Calculated properties

r2SCAN+rVV10 gives a surface Ti atom (bonded to 10 Si; 2.1 Å below the surface's top heavy atom; one of 4 alike) of bare C54-TiSi2(001) (remark: the thin slab distorts; the surface is metastable, as it has a lower form) a shortest Ti–Si bond of 2.61 Å and a maximum Ti–Si bond length of 2.78 Å.